Calculated properties

Q: What does HSE06 on r2SCAN+rVV10 geometries give for perovskite-phase SrTiO₃ with Ba occupying 4 of the Sr sites in 8 formula units (one quasi-random cell, (001) film at +2% biaxial strain, space group Ama2) (remark: not checked against measurements; for one orientation of the dopants)?
A: The calculated band gap is 3.73 eV.